In the lab, unstrained SiC (3C, F-43m) shows a static permittivity of 10. beta-SiC (+3% biaxial strain in the (111) plane) was studied in DFT-PBEsol, where its low-frequency dielectric constant equals 10.7.